First-principles data

Formula & Theory & Thermochemical reaction threshold ΔE(0 K) [eV] \\
\hline
dissociative ionization of gaseous CH2FCl into CH2F + Cl⁺ + 2 e⁻ by electron impact & r2SCAN-D4//ωB97X-D3(BJ) & 16.50 \\